Computed values

OH-terminated amorphous Al2O3 (7.2 OH nm⁻²), reaction O-H* + HfCpCl3 → O-Hf(C5H5)Cl2* + HCl (HfCpCl3 = trichloro(cyclopentadienyl)hafnium), in-plane cell area 1.11 nm²; optB88-vdW//r2SCAN+rVV10 (remark: r2SCAN+rVV10 missed its lab check on barriers; a higher saddle may lie on the way; a lower path may exist; includes a surface proton's move; one patch of a glass that a learned potential made; other bonds change too; the slab has a lower form); ΔE‡ (from the adsorbed state) 0.86 eV
Si(100)-(2×1) with one Si–NH2 and one Si–H per dimer and all Si–NH2 sites along the same edge of the row, inhibitor layer of aniline (bound by aniline → C6H6N* + H*, opening a bond of the surface), in-plane cell area 1.18 nm²; optB88-vdW//r2SCAN+rVV10 (remark: r2SCAN+rVV10 missed its lab check on layers' densities and losses; this layer may not form); saturation coverage, until sites run out or further molecules gain over 0.5 eV less than the first 2.5 molecules per nm²
amorphous In2O3, O atom (bonded to 4 In; 3.11 Å from the defect) at an O vacancy holding one H (charge +1; as H on metal; the missing O was bonded to 4 In; nearest metals In at 2.0 Å, In at 2.5 Å, In at 2.6 Å, In at 3.0 Å and In at 3.7 Å); DFT-r2SCAN (remark: not checked against measurements; a learned potential made the glass; without the cell's charged background, about 0.2 eV higher per unit of positive charge; with the core hole its sign may differ); initial-state O 1s core-level shift (CLS) from the mean O binding energy in the defect-free film 0.15 eV; initial-state O 1s core-level binding energy shift relative to the same atom in the defect-free structure -0.04 eV
180° DW on (31-40) in wurtzite-type CdS, stepped IDB* (a kink each 3½ cells), propagating through movement of those kinks; DFT-r2SCAN (remark: not checked against measurements); domain wall energy 115.8 mJ/m²; domain-wall migration barrier per unit area 45.2 mJ/m²; polarization change from one side of the DW to the other 104.7 μC/cm2
Na2In (C2221), r2SCAN structure, axes a < c < b; HSE06 + Boltzmann transport with a constant relaxation time (remark: the same calculation in r2SCAN missed its lab check on Hall coefficients for a constant mean free path; its Fermi surface is small, so slight doping could change this greatly); ordinary Hall effect (OHE) coefficient in a weak a-axis magnetic field at 295 K (negative for electrons) -225 ×10⁻¹⁰ m³/C; low-field ordinary Hall constant at 295 K for a field applied along the b direction (positive if hole-like) -393 ×10⁻¹⁰ m³/C; ordinary part of the weak-field Hall coefficient at 295 K for H//c (R_H < 0 if electron-like) -574 ×10⁻¹⁰ m³/C; direction-averaged ordinary low-field Hall coefficient R_H at 295 K (negative for electrons) -398 ×10⁻¹⁰ m³/C
hydroxylated m-ZrO2(-111) with 4.5 bridging OH/nm², MoCl5 adsorbed on a full inhibitor layer of acetic acid (bound by AcOH + OH* → C2H3O2* + H2O; 4.5 per nm²), less one molecule per cell,, in-plane cell area 1.33 nm²; transition-state theory on optB88-vdW//r2SCAN+rVV10 (remark: not checked against measurements; with estimated vibrations); Arrhenius activation energy of molecular desorption at 400 °C 1.00 eV; log10 of the rate coefficient for molecular desorption in s⁻¹ at 250 °C 8.1; log10 of the rate coefficient for molecular desorption in s⁻¹ at 400 °C 10.3; log10 of the rate coefficient for molecular desorption in s⁻¹ at 550 °C 11.6
gaseous Al(acac)2, name: bis(acetylacetonato)aluminium; ωB97X-D3(BJ); ZPVE 6.201 eV
polar orthorhombic (Pca21) ZrO2 with Sc on 6.25% of the cation sites and compensating vacancies on 1.56% of the O sites, (111) film at +2% biaxial strain, one quasi-random Zr30Sc2O63 cell, single domain, axis 1 the long one and 3 along the polarization as counted from fluorite; DFT-r2SCAN (remark: not checked against measurements); substrate-clamped piezoelectric constant d33,f in the out-of-plane direction 1.23 pm/V
Ge(111) surface with each topmost Ge atom bonded to one H atom, etch step (*Ge)3GeH + H2(g) → (*Ge)2GeH2 + *GeH (H2 breaking the Ge-Ge back bond), A_cell = 1.25 nm²; r2SCAN+rVV10 (remark: its k-points omit Γ, so the gap may be too wide); HOMO level of the slab before the etch step (E_vac = 0) -4.69 eV; energy of the lowest unoccupied state of the initial slab, referenced to vacuum -3.21 eV
Sc at the (11-21)[1-100] symmetric tilt grain boundary of hcp Ru, solute concentration at the boundary of 1 atom/0.84 nm²; RPBE (remark: only its sign in r2SCAN was checked against measurements); solute-induced change in the work of separation per solute atom in the Rice-Wang model, lowest-energy site on either fracture surface (negative = embrittling) -1.45 eV
low-cristobalite SiO2 (101) facet terminated by single silanols at 4.9/nm², N atom (in C6H19HfInN3O2; bonded to 2 C, Hf and In) of the adsorbed product of the step In-O-H* + Hf(NMe2)4 → In-O-Hf(NMe2)3* + HNMe2 (earlier: InMe3 binds at O-H and loses Me as CH4, then H2O replaces the grafted group's Me with OH, releasing CH4 (twice)), 0.61 nm⁻² coverage; HSE06 ΔSCF on r2SCAN+rVV10 geometries (remark: its lab check passed, but had no case like this; the product may have lower forms); N 1s BE (vs. E_vac of the adsorbate-free surface, one-point calibration to experiment) 404.53 eV
In-Ga-Zn oxide (amorphous, 1:3:6 metal atomic ratio), Zn atom (bonded to 4 O; 3.99 Å from the defect) at interstitial H (charge -1; as a hydroxyl; nearest metals Ga at 2.4 Å, Zn at 2.5 Å, Zn at 2.6 Å, Zn at 2.7 Å and Ga at 2.9 Å); LAK on r2SCAN geometries (remark: such values missed their lab check; a learned potential made the glass; metals trap two of the electrons, and in HSE06 such forms are almost never as stable as charge +1; includes a lasting rearrangement of the glass); C_Q(⁶⁷Zn) -12.6 MHz